Task: estimate the DFT-r2SCAN result for cubic Laves phase PuIr2.
Answer: energy of formation -0.7 eV per atom
In experiments on it, the formation enthalpy is -0.675 eV/atom (298 K, Knudsen effusion mass spectrometry).

Q: What does r2SCAN+rVV10 give for Fr2NaGdI6 [Fm-3m]?
A: The energy of formation is -1.7 eV per atom.